With PET-OMAD-S (machine-learned potential), we obtain for PbSn$_{3}$Te$_{4}$ (Cmmm) a G$_{VRH}$ of 22.19 GPa, a Young's modulus (Voigt–Reuss–Hill average) of 57.10 GPa, a polycrystalline Poisson's ratio ν (Hill average) of 0.287, a longitudinal wave velocity of the polycrystalline aggregate of 3.244 km s⁻¹, a transverse wave speed c$_{T}$ in a polycrystalline solid of 1.773 km s⁻¹ and a θ$_{D}$ from elastic constants of 186.2 K. With HSE06, we obtain for Cd$_{4}$ZnHgSe$_{5}$Te (Cm) a calculated band gap E$_{g}$ of 0.97 eV. With r2SCANh, we obtain for Mg$_{3}$Cd$_{4}$S$_{6}$Se (Cm) a calculated largest energy gap near the Fermi level of 2.656 eV and a calculated gap between the highest occupied and lowest unoccupied levels of 2.656 eV. Calculations on neutral nitrogen at an interstitial site in LaCoNi (P$\bar{6}$m2) (24-atom cell) with HISS yield a spin polarization around the Fermi energy of -13.25 %, a net spin magnetic moment per cell of 16.16 Bohr magnetons and a largest local spin magnetic moment μ$_{spin}$ of 1.895 Bohr magnetons. Calculations on Sc$_{2}$Pt$_{10}$SbAs (I4/mmm) with MACE-MPA-0 (machine-learned potential) yield a bulk modulus K of 174 GPa. With TASK, we obtain for CaH$_{4}$SeO$_{6}$ (C2/c) a median optical transition energy of 12.99 eV. Calculations on the (001) surface of CdAs2 (P21/c) (4.1 Å film) with HSE06 yield a calculated lowest direct bandgap of 1.265 eV. Calculations on the (010) surface of Nb2CuSi2 (Immm) (12.9 Å film) with r2SCAN yield an average nearest-neighbor distance of 2.438 Å, a slab thickness d between the centres of the outermost atoms of 12.57 Å and a shortest interatomic distance d$_{min}$ of 2.254 Å. With PET-OMat-S (machine-learned potential), we obtain for neutral boron at an interstitial site in VS (P$\bar{6}$m2) (36-atom cell, S-rich) a defect formation energy of 3.20 eV. With MACE-MPA-0 (machine-learned potential), we obtain for Pt$_{6}$Ag$_{2}$Zn (Fmmm) a bulk modulus K of 176 GPa. Calculations on neutral antisite tin on the indium sublattice in Au$_{2}$InSn$_{3}$ (P$\bar{6}$m2) (36-atom cell, from the pure elements) with r2SCAN (remark: doubtful) yield a defect formation energy of 0.05 eV. Calculations on Ta3IrRh2 (P4/mmm) with PBEsol yield a bulk modulus K of 273 GPa. Calculations on a neutral Ru vacancy (8-fold site) in Ru2CoNi2Al3 (R3m) (32-atom cell, from the pure elements) with r2SCAN yield a defect formation energy of 1.05 eV. With PBEsol, we obtain for the (001) surface of Ba2NbN3 (C2/c) (13.1 Å film) a surface energy per unit area of 0.69 J/m^2. Calculations on germanium at the phosphorus position (site 4 of 8) in Ta$_{3}$Nb$_{5}$P$_{8}$ (Cm) (1 in 16) with r2SCAN+SOC yield a near-Fermi-level density of states (DOS, window half-width ≈ 0.4 eV) of 0.305 states/eV per atom. Calculations on LaIrSbO(100) (P4/nmm) (8.4 Å film) with PBEsol yield an electron work function of 3.58 eV. With PBEsol, we obtain for Hf$_{5}$Ru$_{6}$Sn(001) (Immm) (13.6 Å film) a near-Fermi-level density of states (DOS, window half-width ≈ 0.2 eV) of 0.545 states/eV per atom. Calculations on In$_{2}$Ga$_{3}$As$_{4}$Sb (I$\bar{4}$m2) with PBEsol (remark: without LO-TO splitting) yield a highest-frequency Γ mode without LO–TO splitting of 251 cm^-1. Calculations on Sr$_{2}$YSbO$_{6}$(010) (P2$_{1}$/c) (5.9 Å film) with HSE06 yield an ionisation energy of 5.81 eV. Calculations on a (10-10) film of Sc3Ga (about 11 Å thick, with Ti for the outermost Sc) with r2SCAN (remark: doubtful) yield an electron work function of 3.62 eV. Calculations on a freestanding sheet of In$_{2}$SiS$_{3}$ (P$\bar{1}$) (1 layer) with HSE06 (remark: doubtful) yield an effective mass of electrons of 0.77 m0. With PBEsol, we obtain for As substituting for N (next to 4 Ta) in ZrTa2N4 (Cmcm) (6.25% As) (remark: doubtful: the cell isn't fully relaxed) a near-Fermi-level density of states (DOS, window half-width ≈ 0.4 eV) of 0.276 states/eV per atom. With HSE06, we obtain for FrLi$_{2}$P (Pmmn) a calculated band gap E$_{g}$ of 1.15 eV. With r2SCAN+D3(BJ)-ATM, we obtain for Ti$_{3}$Ru$_{4}$Al(100) (I4/mmm) (10.7 Å film) a surface energy per unit area of 3.00 J/m^2.